FKS2Zr [P21/m], (10-4) slab by r2SCAN+rVV10 (remark: perhaps lowered by a distortion) → surface energy γ 0.4 J m-2
K2MoS4 [Pnma], (111) surface by r2SCAN+rVV10 → surface energy γ 0.3 J m-2
Bi3S6Sb [P21/m] by HSE06 → volume 26 Å³ per atom
Ti3GeN2 [P63/mmc], (10-12) surface by r2SCAN → work function 3.5 eV
FeGeTi [P-62m] by r2SCAN → compression modulus 144 GPa
Ca5O12V3 [Pnma] by r2SCAN → E_f -3.1 eV per atom
Ag6MnF12 [R-3] by r2SCAN → theoretical density 5.59 g/cm³, E_compound − E_competing phases 7 meV per atom, cohesive energy 3.26 eV per atom, DOS(EF) 0.40 per eV per atom
K4OBr2 [I4/mmm] by r2SCAN+rVV10 → E_f -1.7 eV per atom
ordered Cd0.8Zn0.2Se [Cmc21], (110) slab by r2SCAN+rVV10 → surface energy γ 0.5 J m-2
Rb2Se2 [P-62m] by r2SCAN → calculated energy band gap 1.2 eV
Ca2MoO5 [P1] by HSE06 → magnetic moment 0.0 Bohr magnetons per atom
Al3AsSe3 [Cm] by AFQMC on cohesion (against r2SCAN+rVV10) → cohesive energy correction ΔE_coh from AFQMC -0.07 eV per atom